- trigonal ordered Ga0.25Al0.75P0.25As0.75 (P3m1, #156), Sb(P), 1-in-4 replacement: LDA (remark: doubtful: it includes the strain energy of another functional's geometry) energy of substitution 1.1 eV